Simulation summary

crystal  space group  case  functional  remark  ω_max(Γ) [1/cm]  lab value
GeSi3O8  Cmmm  +1.5% biaxial strain in the (010) plane  PBE  without LO-TO splitting  855  -
CuAu-type In0.5Ga0.5As  -  at 4.5 GPa  PBEsol  without LO-TO splitting  265  -
La2FeAlO6  P4/mmm  -  SevenNet-0 (machine-learned potential)  without LO-TO splitting  646  -
S4 Se2 V3  P-3m1  on the lattice of Sn3S4Se2  rVV10  without LO-TO splitting  214  -
B2 MgSc  Pm-3m  -  CHGNet 0.3.0 (machine-learned potential)  without LO-TO splitting  137  -
ordered SnS0.5Se0.5  R-3m  -  PET-OMat-S (machine-learned potential)  without LO-TO splitting  169  -
Ir1 O7 Sr3 Zr1  I4mm  -  SevenNet-0 (machine-learned potential)  without LO-TO splitting  682  -
R8 Si  R-3  +1% biaxial strain in the (0001) plane  r²SCAN  without LO-TO splitting  466  unstrained Si (diamond, Fd-3m): highest zone-centre phonon = 519.5 cm⁻¹ (Raman)
Al1 N5 Sc2 Y2  R3m  -  PET-OMAD-S (machine-learned potential)  without LO-TO splitting  648  -
C1 Ge3  R3m  -  PBE  without LO-TO splitting  609  -
B2 AuZn  Pm-3m  -  RPBE  without LO-TO splitting  121  -
Ru3Rh  P-6m2  -1.5% biaxial strain in the (0001) plane  PET-MAD-S 1.6 (machine-learned potential)  without LO-TO splitting  240  -
Zn2SSe  P-4m2  -  PET-OMAD-S (machine-learned potential)  without LO-TO splitting  284  -
L10 FeNi  P4/mmm  -1% uniaxial strain along [110]  PBEsol  without LO-TO splitting  302  -
Cl1 Cs1 I1 Rb1  P4mm  -1.2% biaxial strain in the (001) plane  PBEsol  without LO-TO splitting  99  -
Pb3 S2 Se1  P-3m1  -  PBEsol  without LO-TO splitting  228  -